Computed values

formula & symmetry & system & theory & mean density of states in a window of roughly ±0.4 eV centred on EF [states/eV per atom] \\
\hline
Mo5W2Nb5 & C2/m, #12 & vanadium dopant on a niobium site (next to 6 Mo, 6 Nb and 2 W), sublattice concentration 1/15 & r2SCAN & 0.597 \\